Simulation summary

As₂CsCu₃Rb₂ [R-3m, No. 166] by r2SCAN+rVV10 => effective mass of electrons 0.41 m_0
HfO₆PtSr₂ [P2₁/c, No. 14] by r2SCAN => effective mass of electrons 0.58 m_0